formula & system & functional & remark & energy relative to AbC AccA stacking [meV per unit cell] & interlayer spacing between the facing atomic planes [Å] & electrostatic potential step (vacuum above minus below) [mV] & interlayer shear mode of rigid layers [cm-1] & interlayer breathing mode of rigid layers [cm-1] & electron transfer from the lower layer to the upper [×10¹² cm⁻²] \\
\hline
bilayer of GaSe-type GaInS2 (S-In-Ga-S from the bottom) on PtSe2 in AbC BaaB stacking & stacking notation starts at the bottom, capitals mark anions, common in-plane lattice imposed on the layers & r2SCAN+rVV10 & not checked against measurements & -0.32 & 3.088 & 433.1 & 14.6 & 26.0 & -0.15 \\